InNiSb in #216 / r2SCAN / λ: 0.239 / electronic mean free path at T = 300 K: 13.29 nm
MgScInSi in #47, lattice parameters set to MgScInAl values / PBEsol / λ: 0.554 / electronic mean free path at T = 300 K: 6.102 nm